YScSi2O7 [C2/m, no. 12], C2 order with 67% unlike pairs | DFT-PBE (remark: doubtful: it includes the strain energy of another functional's geometry) | energy relative to the C2 ordering with 100% unlike pairs: 0.870 meV atom⁻¹